a-SiO$_{2}$ with OH coverage of 4.1 nm⁻², N atom (in C10H31N5Ta; bonded to 2 C and Ta; one of 4 alike) of reacted Ta(NMe2)5 (turned into C10H31N5Ta (with H from the slab, on O)), 0.69 nm⁻² coverage by PBEsol ΔSCF on r2SCAN+rVV10 geometries (remark: not checked against measurements; one small patch, and a learned potential made the glass; the surface is metastable, as it has a lower form; other products may be lower) -> core-level N 1s binding-energy shift (relative to N bonded to 2 C and Ta in gaseous Ta(NMe2)5, the mean over its unlike such atoms) -0.13 eV
Si$_{3}$N$_{4}$(0001) (β phase, NH$_{2}$: 6.0 nm⁻², NH: 6.0 nm⁻²), N atom (in Cl3H2NTa; bonded to 2 H and Ta) of the adsorbed product of the step N-TaCl4* + NH3 → N-TaCl3(NH2)* + HCl (earlier: TaCl5 binds at N-H and loses Cl as HCl), 0.67 nm⁻² coverage by PBEsol ΔSCF on r2SCAN+rVV10 geometries (remark: not checked against measurements; the product may have lower forms) -> nitrogen 1s core-electron binding energy shift (ΔCEBE) from N bonded to 3 H in gaseous NH$_{3}$ -3.95 eV